1. reaction NH₃* + O* → NH₂* + OH* on Si-terminated tetragonal MoSi₂(112): optB88-vdW//rev-vdW-DF2 (remark: the same calculation in rev-vdW-DF2 missed its lab check; the surface itself rearranges; the barrier may be too low, as DFT didn't follow the whole path; a lower minimum lies just before the saddle) activation barrier from the separately adsorbed reactants 0.23 eV
2. amorphous InGaZnO_x (In/Ga/Zn molar ratio 5/1/3), O atom (bonded to 2 In and 2 Zn; 3.22 Å from the defect) at an O vacancy holding one H (charge -1; as H on metal; the missing O was bonded to 1 Ga and 2 Zn; nearest metals Zn at 2.0 Å, Zn at 2.0 Å, Ga at 2.1 Å, In at 2.6 Å and Ga at 3.3 Å): LAK on r2SCAN geometries (remark: such values missed their lab check; a learned potential made the glass; metals trap two of the electrons, and in HSE06 such forms are almost never as stable as charge +1; the sign means little, as η is near 1) quadrupole coupling C_Q of ¹⁷O -1.87 MHz
3. clean W(110), (diisopropylamino)silane adsorbed on a full inhibitor layer of aniline (bound by aniline → C6H6N* + ½ H2; 2.0 per nm²), less one molecule per cell,, in-plane cell area 1.48 nm²: r2SCAN+rVV10 (remark: not checked against measurements) molecular adsorption energy (negative if bound) -3.73 eV
4. nitrided SiO₂/Si(001), Si atom (bonded to 3 Si at 2.37 to 2.41 Å; 0.0 Å from the defect's centre; 1.0 Å into the Si from the interface) at a Si dangling bond (backed by three Si) (charge -1; 1.0 Å into the Si from the interface) in a stack: PBEsol ΔSCF on HSE06 geometries (remark: atoms' shifts narrowly missed their lab check; one small model of the interface; the frozen core made Si's shifts 12% too large in test molecules) core-level Si 2p binding-energy shift (relative to the mean line inside the Si without the defect) -1.20 eV, initial-state part of the Si 2p shift (relative to the mean line inside the Si without the defect) -1.20 eV, final-state (screening) part of the Si 2p shift (relative to the mean line inside the Si without the defect) 0.00 eV